First-principles data

Nb4VC2N3 (space group No. 156), neutral nitrogen-site vacancy (v_N) (site 3 of 3), periodic cell with 40 atoms; r²SCAN; average nearest-neighbor outward relaxation at the defect site: 0.050 angstrom; maximum displacement of a host atom from its unrelaxed position: 0.103 angstrom
Ta6RhPt5 (space group Immm), neutral Ta vacancy (next to 7 Pt, 1 Rh and 4 Ta), 36-atom cell; r²SCAN; average nearest-neighbor outward relaxation at the defect site: -0.047 angstrom; maximum displacement of a host atom from its unrelaxed position: 0.159 angstrom
Ca3La3Pd4 (space group C2), neutral La-on-Pd antisite (site 3 of 3), 30-atom cell; r²SCAN; average nearest-neighbor outward relaxation at the defect site: 0.176 angstrom; maximum displacement of a host atom from its unrelaxed position: 0.282 angstrom
RhSi2 (space group No. 64), neutral rhodium-site vacancy (V_Rh), periodic cell with 48 atoms; r²SCAN; average nearest-neighbor outward relaxation at the defect site: -0.096 angstrom; maximum displacement of a host atom from its unrelaxed position: 0.176 angstrom